Calculated properties

Compound; Symmetry; Theory; Formation energy [eV per atom]; experiment
CdI2-type VCl2; P-3m1; r²SCAN+U; -1.6; formation enthalpy -452 kJ/mol (298 K)
CaCo2SbO6; #146; r2SCAN; -1.8; -
AgBiTe2 (silver bismuth telluride); #166; r²SCAN+rVV10; -0.2; -
Fe2F7; Imma; PBE; -2.0; -
CaNiAs; P-6m2; r2SCAN; -0.9; -
Ca2Y2BeN4; #139; r2SCAN; -1.5; -
K3MnN3; #12; r2SCAN; -0.3; -
La2InTe4; #122; r²SCAN+rVV10; -1.4; -
Cd2P2Se6 (cadmium phosphorus triselenide); #163; r²SCAN+rVV10; -0.4; -
Fe3B (triiron boride); #182; r2SCAN; 0.1; -
LiW2BO8; #7; r2SCAN; -2.4; -
Be(BF4)2; I4122; r2SCAN; -3.1; -